Calculated properties

Compound  Symmetry  System  Theory  Calculated energy gap [eV]
CoPtIr₂Ge₂Si₆  #6  -  r2SCAN+SOC  0.0
Cd₂Zn₃S₂Te₃  #160  -2% biaxial strain parallel to (0001)  HSE06  0.8
Zr₂VTe₄  #2  -  HSE06  0.0
Ag₂Au₅  #166  -  HISS+SOC  0.0